DFT results

CoAuCuSn3 (P-3m1)
functional: DFT (r2SCAN)
cell parameter a: 4.087 Å
c: 15.85 Å

C<sub>4</sub>N<sub>2</sub>H<sub>12</sub>Br (#14)
functional: DFT (r2SCAN)
cell parameter a: 6.041 Å
b: 12.52 Å
c: 9.374 Å
mass per unit volume: 1.597 g/cm3
mean nearest-neighbor separation: 1.140 Å
lattice parameter β (conventional cell): 99.80 degrees

Ti<sub>3</sub>C<sub>2</sub>Si (#194), zirconium-on-titanium substitution (ZrTi) (3-fold site), 1 in 24
functional: DFT (r2SCAN)
cell parameter a: 3.080 Å
c: 17.74 Å
mean dopant–neighbour distance over the 3 closest atoms: 2.219 Å
ΔV/V (per-atom volumes): 1.173 %

In2Ga5As6Sb (Cm)
functional: DFT (PBEsol)
cell parameter a: 7.162 Å
b: 4.135 Å
c: 23.81 Å

Ga<sub>3</sub>AlP<sub>2</sub>As<sub>2</sub> (#115), beryllium-on-aluminum substitution (BeAl), 1 in 4
functional: DFT (r2SCAN)
cell parameter a: 3.903 Å
c: 11.11 Å
mean dopant–neighbour distance over the 4 closest atoms: 2.229 Å
ΔV/V (per-atom volumes): -1.763 %

Pt<sub>5</sub>Pd<sub>3</sub> intermetallic (#123)
functional: DFT (r2SCAN)
cell parameter a: 2.776 Å
c: 15.68 Å

ZnInAsTe (#160), chlorine-on-tellurium substitution (ClTe), 1 in 7
functional: DFT (r2SCAN)
cell parameter a: 4.317 Å
c: 21.36 Å
mean dopant–neighbour distance over the 4 closest atoms: 2.767 Å
ΔV/V (per-atom volumes): 0.499 %

Au4In3Sb (Pmm2), Ag substituting for Au (next to 2 Au, 3 In and 4 Sb), 1 in 16
functional: DFT (r2SCAN)
cell parameter a: 3.911 Å
b: 4.136 Å
c: 10.67 Å
mean dopant–neighbour distance over the 9 closest atoms: 2.976 Å
ΔV/V (per-atom volumes): 0.123 %